Compound; System; Functional; Remark; Lower limit of log10 of the uptake rate on Si3N4 over that on SiO2 at 150 °C; Lower limit of log10 of the uptake rate on Si3N4 over that on SiO2 at 250 °C; Upper limit of lg(R_Si3N4/R_SiO2) at T = 150 °C; Upper limit of lg(R_Si3N4/R_SiO2) at T = 250 °C
amorphous Si3N4 with NH2 and NH site densities of 4.3 and 4.3 nm⁻², respectively, vs. amorphous SiO2 with an OH site density of 4.1 nm⁻²; "initial uptake of tricarbonyl(trimethylenemethane)ruthenium after the inhibitor (dimethylamino)trimethylsilane (100 Pa; a full layer wherever it stays), at 10 Pa precursor"; transition-state theory on optB88-vdW//r2SCAN+rVV10 (no better than guessing on published processes); "r2SCAN+rVV10 missed its lab check on sticking probabilities; first steps on ideal surfaces, not a film's selectivity; one patch of a glass that a learned potential made; the limits are for a further step that takes 1 s or no time; the reference surface relaxed to a lower form; the slab has a lower form; this approach missed its lab check on selectivity; uptake on SiO2 is rough"; 20.1; 15.1; 29.5; 25.1